Simulation summary

Y4ZnGa3 (Imm2), (100) surface, 4.0 Å film by DFT-PBEsol → density of states N(E) averaged over approximately E_F ± 0.2 eV 1.036 states/eV per atom
In₈Te₂Se₃S₃, free-standing 2D crystal by HISS (remark: doubtful) → E_vac − E_VBM 6.26 eV
CrTiHfN₃ (chromium titanium hafnium nitride) (P3m1), (112̄0) face, 4.6-Å-thick slab by DFT-r2SCAN (remark: not the ground state) → net magnetic moment μ 0.62 Bohr magnetons per atom
ZrTi₆Sb₆ (zirconium titanium antimonide) (P6/mmm), (101̄1) face, 4.3-Å-thick slab by DFT-r2SCAN → density of states N(E) averaged over approximately E_F ± 0.2 eV 0.824 states/eV per atom
Rb₄CaBr₆ (rubidium calcium bromide) (R3̄c), neutral rubidium vacancy (VRb) (6-fold site), 44-atom supercell, elemental reference states by DFT-r2SCAN → formation energy E_f 5.08 eV
Pd₂NiTe₄ (palladium nickel telluride) (C2/m), indium atom occupying a palladium lattice site (InPd), on 1 of 8 sublattice sites by MACE-MPA-0 (machine-learned potential) → substitution energy 0.78 eV
Mg-Hf-Pd compound MgHfPd₂ (Cmmm) by r2SCAN-L → volume per atom 17.5 Å³/atom
BaMg2As2O8 (R-3), Sn substituting for As, 1 in 8 by DFT-r2SCAN → total spin moment m_s of the cell 1 Bohr magnetons, maximum site-projected spin moment 0.607 Bohr magnetons
In₄Ga₂AlP₇ (indium gallium aluminum phosphide) (R3m), neutral phosphorus vacancy (VP) (site 3 of 7), 42-atom supercell, elemental reference states by DFT (LDA) (remark: doubtful: it includes the strain energy of another functional's geometry) → formation energy E_f 2.63 eV
Ga₅AlSb₆ (gallium aluminum antimonide) (Pm), arsenic atom occupying an antimony lattice site (AsSb) (site 5 of 6), on 1 of 12 sublattice sites by DFT-PBEsol → substitution energy -0.20 eV
Ag₄Fe₂Sn₂Se₇S (Pm) by PET-OMat-S (machine-learned potential) (remark: not the ground state) → polycrystalline shear modulus in the Voigt-Reuss-Hill approximation 13.40 GPa, Hill-averaged Young's modulus 36.65 GPa, highest phonon frequency at q = 0 for the cell used in the calculation 287.3 cm-1, ΔE_mix vs. Pmn21 Ag₂FeSnSe₄ and Pmn21 Ag₂FeSnS₄ -0.273 meV/atom, VRH Poisson's ratio 0.368, v_L (polycrystal) 3.456 km s⁻¹
TaW₄N₅ (tantalum tungsten nitride) (Cm) by BLYP → density of states N(E) averaged over approximately E_F ± 0.4 eV 0.466 states/eV per atom
La-Rh-Pd compound La₂Rh₂Pd (Immm), (100) face, 9.1-Å-thick slab by r2SCAN+SOC → calculated band gap 0.00 eV
Nb-Ru compound Nb₈Ru, thin film exposing the (101) face, slab thickness ca. 9 Å, Miller indices {310} in the underlying cubic lattice, Hf substitution at the outermost Nb positions by DFT-HSE06 → calculated band gap 0.00 eV
ZrNiInSe₃ (zirconium nickel indium selenide) (Cmcm) by DFT-r2SCAN → density of states N(E) averaged over approximately E_F ± 0.4 eV 0.545 states/eV per atom
Lu3Pd4 (R-3), neutral Pd vacancy (site 2 of 3), 28-atom cell by DFT-r2SCAN → mean outward relaxation of the nearest neighbours around the defect -0.029 Å, largest atomic shift in the host crystal 0.046 Å
CdHgSnSiP₄ (Ama2) by DFT-r2SCAN → average nearest-neighbor distance around Cd (CN = 4) 2.595 Å
Hf₂GaN (hafnium gallium nitride) (P6₃/mmc) by DFT-PBEsol → enthalpy of formation -1.23 eV per atom
Ti-Al compound Ti₂Al₃, thin film exposing the (100) face, ≈8-Å-thick layer, film plane {110} in the underlying cubic frame by DFT (LDA) → density of states N(E) averaged over approximately E_F ± 0.2 eV 0.831 states/eV per atom
Ca₂AgGaN (calcium silver gallium nitride) (P2₁/m) by HSE12s → calculated band gap 0.00 eV
Al₂BP₃ (Imm2), (100) face, 3.6-Å-thick slab by DFT-r2SCAN → E_vac − E_VBM 6.03 eV
LaRu₂GeP (I4mm), (100) face, 4.1-Å-thick slab by DFT-r2SCAN → average nearest-neighbor distance 2.410 Å, slab thickness d between the centres of the outermost atoms 3.149 Å, minimum distance between any two atoms 2.274 Å
Mn₂Ga₂Si (manganese gallium silicide), thin film exposing the (0001) face, approximately 10 Å thick, indexed in the ordered unit cell, with Al on the outermost Ga sites by DFT-PBEsol → density of states N(E) averaged over approximately E_F ± 0.2 eV 0.596 states/eV per atom, spin polarisation in the vicinity of the Fermi level 29.53 %, maximum site-projected spin moment 2.779 Bohr magnetons
SrGeF₆ (R3̄m), (112̄0) face, 10.7-Å-thick slab by DFT-HSE06 → E_vac − E_VBM 11.05 eV
V-Pd compound V₅Pd (C2/m), (100) face, 13.3-Å-thick slab by r2SCAN+SOC → work function Φ 3.98 eV
Sr2AgGa (Amm2), (010) surface, 4.5 Å film by BLYP → calculated band gap 0.00 eV
Ca-Ru-Zn compound CaRuZn (C2/m), zirconium atom occupying a calcium lattice site (ZrCa), on 1 of 12 sublattice sites by SG4 → density of states N(E) averaged over approximately E_F ± 0.4 eV 0.674 states/eV per atom
AcBr₂I (Cmcm), neutral bromine vacancy (VBr), 24-atom host supercell by r2SCAN+D3(BJ) → mean outward relaxation of the nearest neighbours around the defect -0.050 Å, largest atomic shift in the host crystal 0.111 Å
Mn-Ni compound Mn₃Ni (P6₃/mmc), (101̄0) face, 4.3-Å-thick slab by vdW-DF2 → work function Φ 5.17 eV
WTiMo₂S₈ (tungsten titanium molybdenum sulfide) (P3m1), neutral tungsten antisite on the molybdenum site (WMo) (site 2 of 2), 36-atom supercell, elemental reference states by HSE06+D3(BJ) (remark: doubtful: it includes the strain energy of another functional's geometry) → formation energy E_f 0.13 eV
MgHg₃Se₂Te₂ (Cmm2), neutral mercury antisite on the magnesium site (HgMg), 32-atom host supercell by DFT-r2SCAN → mean outward relaxation of the nearest neighbours around the defect 0.065 Å, largest atomic shift in the host crystal 0.070 Å
GdAl₂Si₂ (gadolinium aluminum silicide) (P3̄m1), (112̄0) face, 8.3-Å-thick slab by DFT-PBEsol → specific surface energy 1.24 J/m2